First-principles data

MgRh2Zn3Si2 in P3m1, neutral Zn vacancy (next to 4 Rh, 3 Si and 4 Zn), 32-atom cell, from the pure elements; GGA-PBEsol; formation energy E_f 1.5 eV
orthorhombic VW2Si6 (vanadium tungsten silicide) in C222, Vac_V^{0}, pure-element reservoirs, 36-atom supercell; r²SCAN; formation energy E_f 3.1 eV
tetragonal Ti2Nb2CN3 in P4/mmm, Nb_Ti^{0} (next to 6 N), pure-element reservoirs, 32-atom supercell; mBEEF (remark: doubtful: it includes the strain energy of another functional's geometry); formation energy E_f 1.6 eV
orthorhombic intermetallic Pt2PdAl in Fmmm, Pd_Pt^{0} (12-fold site), pure-element reservoirs, 32-atom supercell; r2SCAN+rVV10+SOC; formation energy E_f 0.1 eV
monoclinic Sc4AsTe4 in C2/m, V_Sc^{0} (next to 2 As and 4 Te), pure-element reservoirs, 27-atom supercell; GGA-PBEsol; formation energy E_f 3.2 eV
HfZrTa2Se8 (hafnium zirconium tantalum selenide), V_Se^{0} (next to 2 Hf and 1 Ta) in a sheet, pure-element reservoirs, 36-atom supercell; HSE (remark: doubtful: it includes the strain energy of another functional's geometry); formation energy E_f 2.3 eV
La3FeGa3Ge2 in P31m, neutral H interstitial, 27-atom cell, from the pure elements; PET-OMat-S (machine-learned potential); formation energy E_f -0.2 eV
Ti3AuC in Cmcm, neutral Ti-on-Au antisite, 30-atom cell, from the pure elements; r2SCAN+SOC (remark: doubtful: it includes the strain energy of another functional's geometry); formation energy E_f 2.0 eV
tetragonal intermetallic Zr2TiNi9 in P4/mmm, V_Zr^{0}, pure-element reservoirs, 48-atom supercell; TM (remark: doubtful: it includes the strain energy of another functional's geometry); formation energy E_f 3.3 eV
tetragonal YPdZnGe2 (yttrium palladium zinc germanide) in I-4m2, V_Zn^{0}, pure-element reservoirs, 25-atom supercell; HSE (remark: doubtful: it includes the strain energy of another functional's geometry); formation energy E_f 0.4 eV
tetragonal intermetallic WPt9In2 in P4/mmm, V_Pt^{0} (site 2 of 4), pure-element reservoirs, 24-atom supercell; r²SCAN; formation energy E_f 0.7 eV
rhombohedral intermetallic SrLa2Rh9 in R-3m, V_La^{0}, pure-element reservoirs, 36-atom supercell; r2SCAN+D3(BJ)-ATM+SOC (remark: doubtful: it includes the strain energy of another functional's geometry); formation energy E_f 4.7 eV